HSE06 run on monoclinic hafnium oxide [P21/c], Te_O center, charge -1, spin 1/2, on the O site with 3 Hf at a mean 2.08 Å, about C1 symmetry, nucleus: O with 4 Hf at 2.13 to 2.21 Å, 2.13 Å from the atom with the most spin finished: isotropic ¹⁷O HFCC = 0.95 MHz, ¹⁷O anisotropic HFCC A_aniso (A∥ = A_iso + 2A_aniso) = -3.22 MHz, CQ(¹⁷O) = -1.06 MHz, nuclear quadrupole coupling asymmetry η = 0.83, site spin magnetisation (Voronoi-cell integration) = 0.043 electrons, spin-up minus spin-down p occupation in the atom's PAW sphere = 0.004 electrons